{"formula": "orthorhombic yttrium fluoride", "case": "H at the F position, site 8d, coordination Y ×3, F ×8, d_avg = 2.55 Å", "xc": "r²SCAN", "distance between H and its nearest neighbor Y in the -3 charge state [Å]": 2.05, "displacement of H from the lattice site in charge state -3 [Å]": 0.93, "distance between H and its nearest neighbor Y in the -4 charge state [Å]": 2.04, "displacement of H from the lattice site in charge state -4 [Å]": 0.95}